Computed values

| Crystal | System | Method | Remark | Excess s-electron population in the atomic sphere over that of the same atom in the absence of the defect |
|---|---|---|---|---|
| amorphous In-Ga-Zn oxide (In:Ga:Zn = 1:1:2) | Ga atom (with a share of the trapped electrons; neighbours O at 1.85, 1.85 and 1.87 Å; nearest metal In at 2.56 Å; 2.82 Å from the defect) at interstitial H (charge -1; as a hydroxyl; nearest metals Ga at 2.5 Å, In at 2.7 Å, Ga at 2.8 Å, In at 3.0 Å and Zn at 3.1 Å) | r2SCAN | a learned potential made the glass; the structure isn't a minimum in HSE06; metals trap two of the electrons, and in HSE06 such forms are almost never as stable as charge +1; includes a lasting rearrangement of the glass | 0.06 |